With GGA-PBE, we obtain for the CoSn2 (101) surface (I4/mcm) (thickness t = 6.1 Å) a DOS within ~0.2 eV of EF of 0.718 states/eV per atom. With GGA-PBE, we obtain for cubic ZrN a DOS within ~0.2 eV of EF of 0.327 states/eV per atom and a mean magnitude of the group velocity on the Fermi surface of 10.34 10⁵ m/s. Calculations on a 2D form of VOCl (Pmmn) (2-layer-thick film) with rev-vdW-DF2 yield a DOS within ~0.2 eV of EF of 0.783 states/eV per atom, a spin polarization near EF of 100 % and a max. atomic spin moment ms of 1.872 Bohr magnetons. With GGA-PBE, we obtain for CoNiAl2 (P21) a DOS within ~0.2 eV of EF of 0.762 states/eV per atom. With GGA-PBEsol, we obtain for the monoclinic TiO (010) surface (thickness t = 6.2 Å) a DOS within ~0.2 eV of EF of 0.407 states/eV per atom. Calculations on Hf2PtCu (P4/mmm) with GGA-PBEsol yield a DOS within ~0.2 eV of EF of 0.768 states/eV per atom. With GGA-PBEsol, we obtain for the MoRu (11-20) surface (P-6m2) (thickness t = 6.8 Å) a DOS within ~0.2 eV of EF of 1.171 states/eV per atom. Calculations on the Re3Ni (0001) surface (P63/mmc) (thickness t = 8.7 Å) with optB88-vdW yield a DOS within ~0.2 eV of EF of 0.632 states/eV per atom. With RPBE, we obtain for the IrTe2 (010) surface (C2/m) (thickness t = 4.0 Å) a DOS within ~0.2 eV of EF of 0.631 states/eV per atom. Calculations on Sc3CoC4 (Immm) with GGA-PBE yield a DOS within ~0.2 eV of EF of 0.380 states/eV per atom. With revPBE, we obtain for Hf3TiN2 (Amm2) a DOS within ~0.2 eV of EF of 0.436 states/eV per atom. Calculations on vulcanite (CuTe) with revPBE+D3(BJ) yield a DOS within ~0.2 eV of EF of 0.381 states/eV per atom and a mean magnitude of the group velocity on the Fermi surface of 6.667 10⁵ m/s. Calculations on a (001) film of NiSi (about 9 Å thick) with r2SCAN meta-GGA yield a DOS within ~0.2 eV of EF of 0.302 states/eV per atom. Calculations on the Zr2Si (101) surface (I4/mcm) (thickness t = 8.2 Å) with RPBE yield a DOS within ~0.2 eV of EF of 0.840 states/eV per atom. Calculations on a 2D form of VSn2S2Se4 (C2/m) (1-layer slab) with MS2 yield a DOS within ~0.2 eV of EF of 0.193 states/eV per atom, a spin polarization near EF of 71.29 % and a max. atomic spin moment ms of 1.193 Bohr magnetons. Calculations on the (001) surface of rock-salt NbC (Fm-3m) (6.7 Å film) with DFT-LDA yield a DOS within ~0.2 eV of EF of 0.399 states/eV per atom. With LDA (VWN), we obtain for the Pt2GeSi (100) surface (Pmma) (thickness t = 9.9 Å) a DOS within ~0.2 eV of EF of 0.192 states/eV per atom. With GGA-PBEsol, we obtain for rhombohedral Sb (R-3m) (remark: doubtful) a DOS within ~0.2 eV of EF of 0.086 states/eV per atom. Calculations on the W3Mn (0001) surface (R-3m) (thickness t = 3.6 Å) with DFT-LDA yield a DOS within ~0.2 eV of EF of 1.057 states/eV per atom, a spin polarization near EF of -29.06 % and a max. atomic spin moment ms of 0.784 Bohr magnetons. Calculations on a film with its surfaces parallel to the (101) planes of MoCo (slab thickness ca. 8 Å, Miller indices {111} in the underlying cubic lattice, Ir substitution at the outermost Co positions) with GGA-PBEsol yield a DOS within ~0.2 eV of EF of 1.030 states/eV per atom. Calculations on the (11-20) surface of AuNiPdSn (P3m1) (8.0 Å film) with GGA-PBEsol (remark: doubtful) yield a DOS within ~0.2 eV of EF of 0.536 states/eV per atom. With DFT-LDA, we obtain for the (010) surface of IrPtSi2 (P21/m) (7.1 Å film) a DOS within ~0.2 eV of EF of 0.442 states/eV per atom. With GGA-PBEsol, we obtain for Hf2TiC3 (I4/mmm) a DOS within ~0.2 eV of EF of 0.139 states/eV per atom, a Hill shear modulus of 185.0 GPa, a Young's modulus (Voigt–Reuss–Hill average) of 445.0 GPa, a C11 of 493.5 GPa, a C12 of 146.8 GPa and a C13 of 105.6 GPa. Calculations on the (11-20) surface of MnFe2Co (P3m1) (6.1 Å film) with GGA-PBE (remark: doubtful) yield a DOS within ~0.2 eV of EF of 2.053 states/eV per atom.